DFT results

According to HSE06 on r²SCAN geometries, the metal with the most spin at an O vacancy (charge +1) in amorphous InGaO_x (In/Ga = 1/2) (remark: not checked against measurements; a learned potential made the glass; this method's Ga and In couplings were 30 to 70% too small in two measured radicals; the isotropic part lacks core polarization; such forms are almost never the stable ones; some sites may ionize in a larger cell) has a ⟨A_iso(¹¹⁵In)⟩ over 7 sites where that is In of 3773 MHz, a minimum isotropic ¹¹⁵In hyperfine coupling constant among 7 sites where that atom is In of 1784 MHz, a maximum ¹¹⁵In a_iso across the 7 sites where that metal is indium of 6527 MHz, a 1σ dispersion of A_iso(¹¹⁵In) among 7 sites where that is In of 1674 MHz, an isotropic ⁶⁹Ga hyperfine coupling, mean over 21 sites where that is Ga of 1831 MHz and an isotropic ⁶⁹Ga hyperfine coupling, lowest of 21 sites where that is Ga of 816 MHz.

According to LAK on r²SCAN geometries, an In atom (neighbours O at 2.08, 2.13, 2.17 and 2.27 Å; H at 2.00 Å; nearest metal Zn at 3.01 Å; 2.0 Å from the defect) at an O vacancy holding one H (charge 0; as H on metal; the missing O was bonded to 2 In and 2 Zn; nearest metals In at 1.7 Å, In at 2.1 Å, Zn at 2.5 Å, Zn at 2.7 Å and Zn at 2.9 Å) in amorphous phase of In-Ga-Zn-O with 5:1:6 cation stoichiometry (remark: not checked against measurements; a learned potential made the glass; it may ionize in a larger cell; the isotropic part lacks core polarization; this form is never the stable one in HSE06) has a ¹¹⁵In isotropic hyperfine coupling constant of 301 MHz, a ¹¹⁵In hyperfine interaction along the principal axis of weakest coupling of 272 MHz, a principal value of A(¹¹⁵In) with the second-largest magnitude of 275 MHz and a ¹¹⁵In A-tensor principal value (largest by absolute value) of 356 MHz.

According to r²SCAN, an In atom (neighbours O at 2.05, 2.09, 2.11, 2.15 and 2.24 Å; nearest metal Ga at 2.95 Å; 2.57 Å from the defect) at an O vacancy with one H 3.0 Å away (charge 0; as H on metal; the missing O was bonded to 2 In, 1 Ga and 1 Zn; the metals nearest to the vacant site are In at 1.9 Å, In at 2.0 Å, In at 2.6 Å, In at 2.9 Å and In at 3.4 Å) in amorphous In-Ga-Zn oxide (In:Ga:Zn = 2:3:1) (remark: not checked against measurements; a learned potential made the glass; the structure isn't a minimum in HSE06; this method's Ga and In couplings were 30 to 70% too small in two measured radicals; the isotropic part lacks core polarization; this form is never the stable one in HSE06) has a ¹¹⁵In isotropic hyperfine coupling constant of 39.9 MHz, a ¹¹⁵In hyperfine interaction along the principal axis of weakest coupling of 37.1 MHz, a principal value of A(¹¹⁵In) with the second-largest magnitude of 39.3 MHz and a ¹¹⁵In A-tensor principal value (largest by absolute value) of 43.2 MHz.

According to r²SCAN, an In atom (neighbours O at 2.12, 2.17, 2.18, 2.21, 2.22 and 2.32 Å; nearest metal In at 3.27 Å; 5.33 Å from the defect) at an O vacancy holding one H (charge 0; as H on metal; the missing O was bonded to 2 In and 1 Ga; nearest metals In at 2.0 Å, Ga at 2.2 Å, Ga at 2.9 Å, In at 3.3 Å and In at 3.6 Å) in amorphous InGaO_x (In/Ga = 3/1) (remark: not checked against measurements; a learned potential made the glass; it may ionize in a larger cell; this method's Ga and In couplings were 30 to 70% too small in two measured radicals; the isotropic part lacks core polarization; this form is never the stable one in HSE06) has a ¹¹⁵In isotropic hyperfine coupling constant of 283 MHz, a ¹¹⁵In hyperfine interaction along the principal axis of weakest coupling of 280 MHz, a principal value of A(¹¹⁵In) with the second-largest magnitude of 281 MHz and a ¹¹⁵In A-tensor principal value (largest by absolute value) of 288 MHz.

According to r²SCAN, an In atom (neighbours O at 2.08, 2.08, 2.10, 2.18 and 2.34 Å; nearest metal Zn at 3.13 Å; 4.15 Å from the defect) at an O vacancy holding one H (charge 0; as H on metal; the missing O was bonded to 2 In and 2 Zn; nearest metals Zn at 1.8 Å, In at 2.1 Å, Zn at 2.5 Å, In at 2.5 Å and Zn at 3.7 Å) in amorphous phase of In-Ga-Zn-O with 3:1:1 cation stoichiometry (remark: not checked against measurements; a learned potential made the glass; it may ionize in a larger cell; this method's Ga and In couplings were 30 to 70% too small in two measured radicals; the isotropic part lacks core polarization; this form is never the stable one in HSE06) has a ¹¹⁵In isotropic hyperfine coupling constant of 137 MHz, a ¹¹⁵In hyperfine interaction along the principal axis of weakest coupling of 135 MHz, a principal value of A(¹¹⁵In) with the second-largest magnitude of 135 MHz and a ¹¹⁵In A-tensor principal value (largest by absolute value) of 140 MHz.

At the LAK on r²SCAN geometries level, an In atom (neighbours O at 2.12, 2.12, 2.50, 2.58 and 2.65 Å; H at 2.02 Å; nearest metal Ga at 3.03 Å; 1.86 Å from the defect) with the most spin in its sphere at an O vacancy holding one H (charge 0; as H on metal; the missing O was bonded to 1 In, 1 Ga and 1 Zn; nearest metals In at 1.9 Å, Ga at 1.9 Å, Zn at 2.3 Å, Ga at 3.5 Å and Ga at 3.7 Å) in amorphous In-Ga-Zn oxide (In:Ga:Zn = 1:4:1) (remark: not checked against measurements; a learned potential made the glass; it may ionize in a larger cell; the isotropic part lacks core polarization; this form is never the stable one in HSE06) shows a ¹¹⁵In isotropic hyperfine coupling constant of 6061 MHz, a ¹¹⁵In hyperfine interaction along the principal axis of weakest coupling of 6022 MHz, a principal value of A(¹¹⁵In) with the second-largest magnitude of 6023 MHz and a ¹¹⁵In A-tensor principal value (largest by absolute value) of 6137 MHz.

At the HSE06 on r²SCAN geometries level, an In atom (neighbours O at 2.02, 2.06, 2.14, 2.15 and 2.25 Å; nearest metal In at 3.26 Å; 4.81 Å from the defect) at an O vacancy with one H 3.5 Å away (charge 0; as H on metal; the missing O was bonded to 1 In, 1 Ga and 2 Zn; the metals nearest to the vacant site are In at 1.7 Å, In at 2.2 Å, In at 2.3 Å, Zn at 2.9 Å and Ga at 3.4 Å) in amorphous phase of In-Ga-Zn-O with 4:2:3 cation stoichiometry (remark: not checked against measurements; a learned potential made the glass; this method's Ga and In couplings were 30 to 70% too small in two measured radicals; the isotropic part lacks core polarization; this form is never the stable one in HSE06) shows a ¹¹⁵In isotropic hyperfine coupling constant of 72.5 MHz, a ¹¹⁵In hyperfine interaction along the principal axis of weakest coupling of 70.2 MHz, a principal value of A(¹¹⁵In) with the second-largest magnitude of 70.5 MHz and a ¹¹⁵In A-tensor principal value (largest by absolute value) of 76.7 MHz.

At the r²SCAN level, an In atom (neighbours O at 2.10, 2.15, 2.18, 2.18, 2.21 and 2.42 Å; nearest metal Ga at 2.98 Å; 3.75 Å from the defect) at an O vacancy holding one H (charge 0; as H on metal; the missing O was bonded to 3 Ga; nearest metals Ga at 2.1 Å, Ga at 2.3 Å, Ga at 2.5 Å, Ga at 3.2 Å and In at 3.4 Å) in amorphous InGaO_x (In/Ga = 1/5) (remark: not checked against measurements; a learned potential made the glass; this method's Ga and In couplings were 30 to 70% too small in two measured radicals; the isotropic part lacks core polarization; this form is never the stable one in HSE06) shows a ¹¹⁵In isotropic hyperfine coupling constant of 75.1 MHz, a ¹¹⁵In hyperfine interaction along the principal axis of weakest coupling of 74.2 MHz, a principal value of A(¹¹⁵In) with the second-largest magnitude of 74.7 MHz and a ¹¹⁵In A-tensor principal value (largest by absolute value) of 76.4 MHz.

At the LAK on r²SCAN geometries level, an In atom (neighbours O at 2.14, 2.16, 2.25 and 2.27 Å; nearest metal Ga at 3.06 Å; 2.02 Å from the defect) with the most spin in its sphere at an O vacancy with one H 3.7 Å away (charge 0; as H on metal; the missing O was bonded to 2 In and 1 Ga; the metals nearest to the vacant site are In at 2.0 Å, Zn at 2.2 Å, Zn at 2.6 Å, Zn at 2.7 Å and Ga at 2.9 Å) in amorphous InGaZnO4 generated with a cooling rate of 270 K/ps (remark: not checked against measurements; a learned potential made the glass; it may ionize in a larger cell; the isotropic part lacks core polarization) shows a ¹¹⁵In isotropic hyperfine coupling constant of 6178 MHz, a ¹¹⁵In hyperfine interaction along the principal axis of weakest coupling of 6102 MHz, a principal value of A(¹¹⁵In) with the second-largest magnitude of 6108 MHz and a ¹¹⁵In A-tensor principal value (largest by absolute value) of 6324 MHz.

At the HSE06 on r²SCAN geometries level, an In atom (neighbours O at 2.01, 2.06 and 2.08 Å; nearest metal In at 2.99 Å; 2.94 Å from the defect) with the most spin in its sphere at an O vacancy holding one H (charge 0; as H on metal; the missing O was bonded to 3 In; nearest metals In at 2.1 Å, In at 2.2 Å, In at 2.8 Å, In at 2.9 Å and In at 3.5 Å) in amorphous InZnO_x (In/Zn = 2/1) (remark: not checked against measurements; a learned potential made the glass; the structure isn't a minimum in HSE06; this method's Ga and In couplings were 30 to 70% too small in two measured radicals; the isotropic part lacks core polarization; this form is never the stable one in HSE06) shows a ¹¹⁵In isotropic hyperfine coupling constant of 1932 MHz, a ¹¹⁵In hyperfine interaction along the principal axis of weakest coupling of 1848 MHz, a principal value of A(¹¹⁵In) with the second-largest magnitude of 1851 MHz and a ¹¹⁵In A-tensor principal value (largest by absolute value) of 2097 MHz.

At the HSE06 on r²SCAN geometries level, an In atom (neighbours O at 2.05, 2.22, 2.29, 2.36, 2.42 and 2.51 Å; nearest metal Zn at 3.04 Å; 2.57 Å from the defect) with the most spin in its sphere at an O vacancy holding one H (charge 0; as H on metal; the missing O was bonded to 4 In; nearest metals In at 2.1 Å, In at 2.1 Å, In at 2.1 Å, In at 2.6 Å and In at 2.9 Å) in amorphous phase of In-Ga-Zn-O with 3:2:1 cation stoichiometry (remark: not checked against measurements; a learned potential made the glass; it may ionize in a larger cell; this method's Ga and In couplings were 30 to 70% too small in two measured radicals; the isotropic part lacks core polarization; this form is never the stable one in HSE06) shows a ¹¹⁵In isotropic hyperfine coupling constant of 2897 MHz, a ¹¹⁵In hyperfine interaction along the principal axis of weakest coupling of 2833 MHz, a principal value of A(¹¹⁵In) with the second-largest magnitude of 2834 MHz and a ¹¹⁵In A-tensor principal value (largest by absolute value) of 3023 MHz.

According to r²SCAN, an In atom (neighbours O at 2.08, 2.08, 2.09, 2.21 and 2.25 Å; nearest metal In at 3.18 Å; 4.88 Å from the defect) at an O vacancy with one H 2.2 Å away (charge 0; as H on metal; the missing O was bonded to 2 In and 1 Ga; the metals nearest to the vacant site are Ga at 1.7 Å, In at 2.0 Å, In at 2.4 Å, Ga at 3.4 Å and Zn at 3.5 Å) in amorphous phase of In-Ga-Zn-O with 3:1:2 cation stoichiometry (remark: not checked against measurements; a learned potential made the glass; this method's Ga and In couplings were 30 to 70% too small in two measured radicals; the isotropic part lacks core polarization; this form is never the stable one in HSE06) has a ¹¹⁵In isotropic hyperfine coupling constant of 138 MHz, a ¹¹⁵In hyperfine interaction along the principal axis of weakest coupling of 133 MHz, a principal value of A(¹¹⁵In) with the second-largest magnitude of 134 MHz and a ¹¹⁵In A-tensor principal value (largest by absolute value) of 147 MHz.

At the r²SCAN level, an In atom (neighbours O at 2.08, 2.14, 2.23, 2.26 and 2.27 Å; nearest metal In at 3.06 Å; 2.57 Å from the defect) at an O vacancy with one H 2.3 Å away (charge 0; as H on metal; the missing O was bonded to 4 In; the metals nearest to the vacant site are In at 1.9 Å, In at 2.3 Å, In at 2.6 Å, In at 2.8 Å and In at 3.5 Å) in amorphous phase of In-Ga-Zn-O with 2:1:1 cation stoichiometry (remark: not checked against measurements; a learned potential made the glass; this method's Ga and In couplings were 30 to 70% too small in two measured radicals; the isotropic part lacks core polarization; this form is never the stable one in HSE06) shows a ¹¹⁵In isotropic hyperfine coupling constant of 241 MHz, a ¹¹⁵In hyperfine interaction along the principal axis of weakest coupling of 232 MHz, a principal value of A(¹¹⁵In) with the second-largest magnitude of 233 MHz and a ¹¹⁵In A-tensor principal value (largest by absolute value) of 260 MHz.

According to LAK on r²SCAN geometries, an In atom (neighbours O at 2.06, 2.11, 2.13, 2.25, 2.29 and 2.62 Å; nearest metal Ga at 2.92 Å; 5.06 Å from the defect) at an O vacancy holding one H (charge 0; as H on metal; the missing O was bonded to 2 Ga and 2 Zn; nearest metals Ga at 1.8 Å, Zn at 1.8 Å, Zn at 2.5 Å, Ga at 2.6 Å and Zn at 3.3 Å) in amorphous phase of In-Ga-Zn-O with 1:1:4 cation stoichiometry (remark: not checked against measurements; a learned potential made the glass; it may ionize in a larger cell; the isotropic part lacks core polarization; this form is never the stable one in HSE06) has a ¹¹⁵In isotropic hyperfine coupling constant of 73.4 MHz, a ¹¹⁵In hyperfine interaction along the principal axis of weakest coupling of 71.7 MHz, a principal value of A(¹¹⁵In) with the second-largest magnitude of 71.8 MHz and a ¹¹⁵In A-tensor principal value (largest by absolute value) of 76.5 MHz.